{"formula": "aqueous conversion of [CoCl2(OH)(H2O)3] (octahedral, singlet) to [CoCl2(OH)(H2O)3] (octahedral, quintet)", "xc": "PBE0-D3(BJ)/SMD//B3LYP-D4 with no outer waters", "remark": "not checked against measurements; a closed shell was kept, though an open one is lower", "standard Gibbs energy change at 25 °C [kJ/mol]": -31.1}